DFT results

Within r2SCAN meta-GGA, SnAu4Sb in P1 (remark: metallic, and in good metals electrons carry most of the heat) is found to have a bulk over shear modulus of 7.23, a longitudinal sound speed of 2.93 km/s, a transverse sound speed of 1.00 km/s, a mean sound speed of 1.14 km/s, a Debye temperature of 120 K and a minimum lattice thermal conductivity of 0.35 W/(m K). NpBe2TlCl8 in R-3 was studied in r2SCAN+rVV10, where its energy of formation equals -1.85 eV per atom.